SnGe2S4O2 [No. 1]; DFT-r2SCAN; formation energy -0.76 eV per atom
SnSi2 [I41/amd], (100) surface, 8.2 Å film, hydrogen-capped; HSEsol; electron affinity 3.49 eV
Ti4Al3Si4Ge [No. 5]; PET-OMat-S (machine-learned potential); shear modulus (Hill average) 64.08 GPa; Young's modulus (Hill average) 162.7 GPa; highest zone-centre vibration of the computed cell 385.1 cm⁻¹; energy of mixing from TiSiGe and TiAlSi in the Fdd2 structure -11.89 meV/atom; Poisson's ratio (Hill average) 0.269; longitudinal speed of sound in a polycrystal 6.988 km/s
MgLa6Al [No. 123], neutral aluminum vacancy, periodic cell with 32 atoms; DFT-r2SCAN; density of states within about 0.4 eV of the Fermi level 1.325 states/eV per atom